Relaxed structures from a DFT study of SiH2CH3 adsorbed on Si-terminated Mo3Si(110) precovered with 3.7 PF3 per nm²

They can include metastable forms and reference structures, such as a clean host or a free molecule. Learned potentials proposed many of the starting structures, and made any amorphous part.

A slab (CF15H5Mo48P5Si25), relaxed in rev-vdW-DF2 with the first 32 atoms held:
99
Lattice="11.9807 0 0 -3.9936 11.2955 0 0 0 22.5" pbc="T T F"
Si 5.99 0 6
Si 9.984 1.412 6
Si 1.997 2.824 6
Si 5.99 4.236 6
Si -1.997 5.648 6
Si 1.997 7.06 6
Si 5.99 8.472 6
Si -1.997 9.884 6
Mo 0.499 0.706 6.865
Mo 3.494 0.706 6.865
Mo -0.499 3.53 6.865
Mo 8.486 3.53 6.865
Mo 4.493 6.354 6.865
Mo 7.488 6.354 6.865
Mo 0.499 9.178 6.865
Mo 3.494 9.178 6.865
Mo 7.987 0.706 7.729
Mo 5.99 2.118 7.729
Mo 3.994 3.53 7.729
Mo 1.997 4.942 7.729
Mo 0 6.354 7.729
Mo -1.997 7.766 7.729
Mo 7.987 9.178 7.729
Mo 5.99 10.589 7.729
Mo 1.498 2.118 8.594
Mo 10.483 2.118 8.594
Mo 6.489 4.942 8.594
Mo 9.485 4.942 8.594
Mo 2.496 7.766 8.594
Mo 5.491 7.766 8.594
Mo -1.498 10.589 8.594
Mo 1.498 10.589 8.594
Si 3.984 1.41 9.438
Si 7.985 2.826 9.445
Si 0 4.225 9.438
Si 3.997 5.652 9.446
Si 7.985 7.049 9.423
Si 0.002 8.471 9.445
Si 3.983 9.878 9.423
Si 7.974 11.278 9.437
Mo 9.416 0.639 10.317
Mo 6.504 0.809 10.305
Mo 5.425 3.46 10.307
Mo 2.542 3.596 10.3
Mo 1.452 6.268 10.302
Mo -1.403 6.402 10.306
Mo -2.538 9.092 10.317
Mo 6.54 9.25 10.33
Mo 1.976 0.69 11.144
Mo -0.009 2.092 11.145
Mo 9.994 3.527 11.148
Mo 6.005 6.341 11.136
Mo 3.985 7.773 11.135
Mo -0.006 10.598 11.149
Mo 8.006 4.938 11.152
Mo 1.989 9.192 11.152
Mo 8.423 7.647 12.022
Mo 4.399 10.493 12.018
Mo 3.625 5.122 12.22
Mo 4.381 1.987 12.255
Mo 7.599 2.235 12.26
Mo 0.413 4.797 12.254
Mo -0.427 7.912 12.259
Mo 7.552 10.682 12.318
Si 2.049 2.9 12.631
Si 5.938 4.113 12.636
Si 1.899 6.971 12.626
Si 6.063 0.088 12.664
Si 9.962 1.343 12.672
Si -1.939 5.747 12.664
Si 6.047 8.552 12.681
Si -2.057 9.84 12.671
Si 4.64 6.76 13.892
H 3.65 5.229 13.996
P 4.079 1.768 14.619
P 7.874 2.475 14.617
P 0.304 4.445 14.618
H 3.702 7.684 14.619
P -0.27 8.245 14.623
P 7.409 10.478 14.677
H 6.876 5.939 14.772
F 2.816 0.948 15.104
F -0.084 2.991 15.102
F 9.042 3.434 15.093
F 0.173 9.685 15.105
C 5.935 6.312 15.201
F 7.977 9.196 15.414
F 6.008 10.491 15.411
F 5.131 1.007 15.529
F 6.759 3.143 15.531
F -0.743 5.211 15.531
F 0.79 7.459 15.506
F 0.134 0.262 15.579
F 8.181 1.258 15.57
F 3.892 3.021 15.559
F 1.554 4.655 15.557
F -1.5 8.055 15.588
H 6.154 7.199 15.811
H 5.509 5.534 15.855

A slab (CF15H5Mo48P5Si25), relaxed in rev-vdW-DF2 with the first 32 atoms held:
99
Lattice="11.9807 0 0 -3.9936 11.2955 0 0 0 22.5" pbc="T T F"
Si 5.99 0 6
Si 9.984 1.412 6
Si 1.997 2.824 6
Si 5.99 4.236 6
Si -1.997 5.648 6
Si 1.997 7.06 6
Si 5.99 8.472 6
Si -1.997 9.884 6
Mo 0.499 0.706 6.865
Mo 3.494 0.706 6.865
Mo -0.499 3.53 6.865
Mo 8.486 3.53 6.865
Mo 4.493 6.354 6.865
Mo 7.488 6.354 6.865
Mo 0.499 9.178 6.865
Mo 3.494 9.178 6.865
Mo 7.987 0.706 7.729
Mo 5.99 2.118 7.729
Mo 3.994 3.53 7.729
Mo 1.997 4.942 7.729
Mo 0 6.354 7.729
Mo -1.997 7.766 7.729
Mo 7.987 9.178 7.729
Mo 5.99 10.589 7.729
Mo 1.498 2.118 8.594
Mo 10.483 2.118 8.594
Mo 6.489 4.942 8.594
Mo 9.485 4.942 8.594
Mo 2.496 7.766 8.594
Mo 5.491 7.766 8.594
Mo -1.498 10.589 8.594
Mo 1.498 10.589 8.594
Si 0.002 0.007 9.424
Si 3.99 1.415 9.439
Si 7.985 2.829 9.416
Si 0.004 4.241 9.45
Si 3.996 5.653 9.447
Si 7.992 7.057 9.441
Si 0.008 8.463 9.438
Si 4 9.897 9.415
Mo 9.404 0.646 10.341
Mo 6.527 0.801 10.315
Mo 5.436 3.462 10.318
Mo 2.553 3.607 10.311
Mo 1.45 6.282 10.326
Mo -1.437 6.418 10.323
Mo -2.507 9.066 10.309
Mo 6.555 9.254 10.308
Mo 1.995 0.693 11.139
Mo 0.012 2.129 11.139
Mo 9.965 3.526 11.128
Mo 5.994 6.358 11.146
Mo 4.009 7.788 11.142
Mo 2.02 9.196 11.137
Mo -0.004 10.58 11.121
Mo 7.982 4.943 11.157
Mo 7.592 10.698 12.016
Mo 7.585 2.258 12.207
Mo 4.379 10.449 12.243
Mo 4.398 1.98 12.26
Mo 0.353 4.76 12.262
Mo 3.605 5.101 12.262
Mo 8.393 7.664 12.274
Mo -0.361 7.936 12.256
Si 6.005 0.065 12.637
Si 2.074 2.918 12.634
Si 1.946 6.975 12.637
Si 10.051 1.366 12.671
Si 5.939 4.147 12.667
Si -1.954 5.759 12.651
Si 6.026 8.544 12.661
Si -2.071 9.808 12.661
H 7.459 2.267 14.014
H 4.579 10.346 14.014
Si 8.32 0.79 14.155
P 4.168 1.68 14.599
P -0.153 4.186 14.556
P 3.8 5.573 14.601
P 8.17 7.538 14.637
P 0.088 8.477 14.559
F 10.436 3.454 14.834
F 1.13 9.658 14.802
F 3.3 0.435 15.044
F 4.138 7.07 15.009
F 7.03 6.585 15.184
F 0.721 3.118 15.344
F 4.918 4.909 15.509
F 7.838 8.803 15.528
F -1.021 9.027 15.549
F 5.411 1.417 15.56
F 3.459 2.715 15.562
F 2.6 5.365 15.607
F 9.313 6.947 15.565
F 0.77 7.494 15.588
F -0.294 5.218 15.736
C 8.421 0.76 16.014
H 9.304 0.177 16.313
H 7.524 0.284 16.434
H 8.503 1.782 16.408

A slab (CF15H5Mo48P5Si25), relaxed in rev-vdW-DF2 with the first 32 atoms held:
99
Lattice="11.9807 0 0 -3.9936 11.2955 0 0 0 22.5" pbc="T T F"
Si 5.99 0 6
Si 9.984 1.412 6
Si 1.997 2.824 6
Si 5.99 4.236 6
Si -1.997 5.648 6
Si 1.997 7.06 6
Si 5.99 8.472 6
Si -1.997 9.884 6
Mo 0.499 0.706 6.865
Mo 3.494 0.706 6.865
Mo -0.499 3.53 6.865
Mo 8.486 3.53 6.865
Mo 4.493 6.354 6.865
Mo 7.488 6.354 6.865
Mo 0.499 9.178 6.865
Mo 3.494 9.178 6.865
Mo 7.987 0.706 7.729
Mo 5.99 2.118 7.729
Mo 3.994 3.53 7.729
Mo 1.997 4.942 7.729
Mo 0 6.354 7.729
Mo -1.997 7.766 7.729
Mo 7.987 9.178 7.729
Mo 5.99 10.589 7.729
Mo 1.498 2.118 8.594
Mo 10.483 2.118 8.594
Mo 6.489 4.942 8.594
Mo 9.485 4.942 8.594
Mo 2.496 7.766 8.594
Mo 5.491 7.766 8.594
Mo -1.498 10.589 8.594
Mo 1.498 10.589 8.594
Si 3.993 1.412 9.435
Si 7.992 2.831 9.427
Si -0.002 4.226 9.441
Si 3.996 5.662 9.445
Si 7.977 7.051 9.433
Si 0 8.47 9.437
Si 3.988 9.884 9.437
Si 7.983 11.278 9.438
Mo 9.46 0.607 10.308
Mo 6.545 0.784 10.313
Mo 5.392 3.473 10.299
Mo 2.534 3.597 10.3
Mo 1.446 6.27 10.306
Mo -1.407 6.403 10.308
Mo -2.547 9.092 10.312
Mo 6.501 9.259 10.342
Mo 2.001 0.709 11.143
Mo 0.004 2.1 11.149
Mo 7.994 4.947 11.136
Mo 3.966 7.792 11.14
Mo 1.985 9.183 11.146
Mo 0.002 10.602 11.14
Mo 9.993 3.516 11.153
Mo 5.988 6.369 11.171
Mo 7.59 2.231 12.013
Mo 8.422 7.65 12.023
Mo 0.413 4.779 12.243
Mo 3.608 5.112 12.18
Mo 4.43 2.024 12.307
Mo -0.423 7.89 12.268
Mo 4.38 10.499 12.262
Mo 7.608 10.725 12.268
Si 5.971 4.107 12.617
Si 1.906 6.969 12.646
Si -2.022 9.825 12.639
Si 6.006 0.071 12.66
Si 9.916 1.326 12.665
Si 2.078 2.887 12.655
Si -1.948 5.742 12.653
Si 6.068 8.591 12.714
Si 4.889 6.562 13.869
H 3.684 5.251 13.963
P 0.247 4.395 14.599
H 3.997 7.516 14.597
P -0.409 8.156 14.64
P 4.106 10.415 14.639
P 7.946 10.884 14.632
P 4.584 2.131 14.674
H 7.063 5.584 14.801
F 1.253 0.341 15.143
F -0.111 2.923 15.059
C 6.15 6.055 15.191
F -0.095 9.596 15.205
F 2.81 9.71 15.222
F 5.99 2.229 15.392
F 8.019 0.441 15.494
F 4.003 0.934 15.518
F 3.897 3.292 15.502
F -0.87 5.097 15.485
F -1.688 7.856 15.514
F 8.082 9.587 15.523
F 10.922 0.358 15.568
F 1.452 4.643 15.582
F 0.639 7.391 15.552
F 5.134 9.654 15.58
H 6.437 6.962 15.745
H 5.661 5.362 15.895

A slab (CF15H5Mo48P5Si25), relaxed in rev-vdW-DF2 with the first 32 atoms held:
99
Lattice="11.9807 0 0 -3.9936 11.2955 0 0 0 22.5" pbc="T T F"
Si 5.99 0 6
Si 9.984 1.412 6
Si 1.997 2.824 6
Si 5.99 4.236 6
Si -1.997 5.648 6
Si 1.997 7.06 6
Si 5.99 8.472 6
Si -1.997 9.884 6
Mo 0.499 0.706 6.865
Mo 3.494 0.706 6.865
Mo -0.499 3.53 6.865
Mo 8.486 3.53 6.865
Mo 4.493 6.354 6.865
Mo 7.488 6.354 6.865
Mo 0.499 9.178 6.865
Mo 3.494 9.178 6.865
Mo 7.987 0.706 7.729
Mo 5.99 2.118 7.729
Mo 3.994 3.53 7.729
Mo 1.997 4.942 7.729
Mo 0 6.354 7.729
Mo -1.997 7.766 7.729
Mo 7.987 9.178 7.729
Mo 5.99 10.589 7.729
Mo 1.498 2.118 8.594
Mo 10.483 2.118 8.594
Mo 6.489 4.942 8.594
Mo 9.485 4.942 8.594
Mo 2.496 7.766 8.594
Mo 5.491 7.766 8.594
Mo -1.498 10.589 8.594
Mo 1.498 10.589 8.594
Si 11.978 -0.001 9.43
Si 3.989 1.409 9.432
Si 7.984 2.824 9.44
Si -0.003 4.227 9.437
Si 3.991 5.644 9.441
Si 7.996 7.072 9.435
Si 3.984 9.876 9.433
Si 0.003 8.472 9.451
Mo 9.412 0.635 10.306
Mo 6.575 0.755 10.308
Mo 5.435 3.446 10.309
Mo 2.51 3.634 10.317
Mo 1.452 6.274 10.316
Mo -1.4 6.398 10.305
Mo 6.496 9.281 10.308
Mo -2.539 9.107 10.362
Mo 2 0.714 11.132
Mo -0.01 2.103 11.141
Mo 9.978 3.523 11.146
Mo 7.999 4.947 11.131
Mo 5.987 6.36 11.132
Mo 3.99 7.756 11.148
Mo 0.019 10.601 11.146
Mo 1.999 9.171 11.158
Mo 4.408 1.992 12.032
Mo 8.379 7.627 12.022
Mo 7.554 10.745 12.133
Mo 0.384 4.77 12.234
Mo -0.389 7.875 12.241
Mo 4.386 10.429 12.238
Mo 7.571 2.25 12.262
Mo 3.608 5.06 12.279
Si 9.902 1.316 12.638
Si 5.965 4.176 12.623
Si 6.04 0.11 12.666
Si 2.086 2.892 12.661
Si -1.96 5.762 12.66
Si 1.952 6.95 12.652
Si 6.073 8.531 12.67
Si -1.967 9.847 12.738
H 7.417 10.97 14.003
P 0.003 4.249 14.543
P 7.689 2.575 14.623
P 3.982 5.12 14.648
P -0.205 8.151 14.605
P 4.208 10.024 14.586
Si -3.196 10.403 14.629
F -0.751 2.881 14.839
F 3.749 8.572 15.024
H 1.896 1.29 15.126
F 8.161 4.003 15.12
F 0.32 9.563 15.107
F 5.328 5.788 15.162
H 8.265 9.251 15.413
F 8.695 1.747 15.531
F 4.061 3.787 15.489
F -0.905 5.135 15.498
F 0.785 7.291 15.492
F 3.166 10.793 15.505
F 6.431 2.417 15.56
F 1.168 4.016 15.592
F 3.039 5.915 15.628
F -1.441 8.026 15.587
F 5.443 10.158 15.568
C 1.435 0.488 15.72
H 0.622 0.916 16.325
H 2.2 0.078 16.397

A slab (F15Mo48P5Si24), relaxed in rev-vdW-DF2 with the first 32 atoms held:
92
Lattice="11.9807 0 0 -3.9936 11.2955 0 0 0 22.5" pbc="T T F"
Si 5.99 0 6
Si 9.984 1.412 6
Si 1.997 2.824 6
Si 5.99 4.236 6
Si -1.997 5.648 6
Si 1.997 7.06 6
Si 5.99 8.472 6
Si -1.997 9.884 6
Mo 0.499 0.706 6.865
Mo 3.494 0.706 6.865
Mo -0.499 3.53 6.865
Mo 8.486 3.53 6.865
Mo 4.493 6.354 6.865
Mo 7.488 6.354 6.865
Mo 0.499 9.178 6.865
Mo 3.494 9.178 6.865
Mo 7.987 0.706 7.729
Mo 5.99 2.118 7.729
Mo 3.994 3.53 7.729
Mo 1.997 4.942 7.729
Mo 0 6.354 7.729
Mo -1.997 7.766 7.729
Mo 7.987 9.178 7.729
Mo 5.99 10.589 7.729
Mo 1.498 2.118 8.594
Mo 10.483 2.118 8.594
Mo 6.489 4.942 8.594
Mo 9.485 4.942 8.594
Mo 2.496 7.766 8.594
Mo 5.491 7.766 8.594
Mo -1.498 10.589 8.594
Mo 1.498 10.589 8.594
Si 0.013 0.001 9.424
Si 3.985 1.418 9.443
Si 7.984 2.839 9.422
Si 3.99 5.66 9.448
Si 7.995 7.052 9.445
Si 0.011 8.469 9.449
Si 3.99 9.876 9.422
Si -0.001 4.233 9.46
Mo 9.418 0.609 10.297
Mo 6.521 0.818 10.3
Mo 5.394 3.482 10.309
Mo 2.536 3.61 10.314
Mo 1.447 6.283 10.323
Mo -1.434 6.414 10.324
Mo -2.508 9.067 10.31
Mo 6.583 9.241 10.31
Mo 9.963 3.507 11.141
Mo 4.014 7.796 11.148
Mo 2.022 9.208 11.143
Mo 0.007 10.598 11.139
Mo 1.99 0.692 11.152
Mo -0.019 2.097 11.154
Mo 7.974 4.933 11.16
Mo 5.994 6.361 11.152
Mo 7.552 2.205 12.062
Mo 4.456 10.539 12.118
Mo 7.551 10.682 12.064
Mo 3.597 5.106 12.248
Mo 4.403 1.987 12.258
Mo 0.357 4.753 12.26
Mo 8.398 7.645 12.263
Mo -0.368 7.934 12.252
Si 6.065 0.072 12.65
Si 2.07 2.904 12.636
Si 1.941 6.979 12.634
Si 9.925 1.328 12.666
Si 5.938 4.13 12.662
Si -1.948 5.746 12.654
Si 6.029 8.561 12.669
Si -2.076 9.807 12.656
P 4.284 1.668 14.619
P -0.106 4.133 14.556
P 3.813 5.592 14.593
P 8.181 7.533 14.634
P 0.078 8.457 14.563
F 10.562 3.271 14.8
F 1.156 9.596 14.81
F 4.129 7.095 14.986
F 3.422 0.429 15.084
F 7.032 6.602 15.19
F 0.859 3.165 15.363
F 5.566 1.409 15.507
F 4.946 4.949 15.492
F 9.325 6.931 15.549
F 7.88 8.81 15.51
F -1.025 9.041 15.536
F 3.604 2.709 15.594
F 2.62 5.369 15.603
F 0.706 7.44 15.59
F -0.366 5.155 15.722
